RuAl (ruthenium monoaluminide) in No. 221, Y_{Ru} | DFT (r2SCAN) (remark: not checked against measurements) | solution energy (against bulk Y and bulk Ru): 1.52 eV